Simulation summary

Calculations on Cr2NiB2 [Immm] with GGA-PBEsol yield a Debye temperature ΘD from the average sound velocity of 827.8 K.
Calculations on wolframite-type GaNbO4 with GGA-PBEsol yield a Debye temperature ΘD from the average sound velocity of 553.6 K.
With GGA-PBEsol, we obtain for Zr2PdSi2 [Immm] a Debye temperature ΘD from the average sound velocity of 489.9 K.
With HSE06 hybrid DFT, we obtain for Cs4CuAgAs2 [C2/m] a Debye temperature ΘD from the average sound velocity of 105.0 K.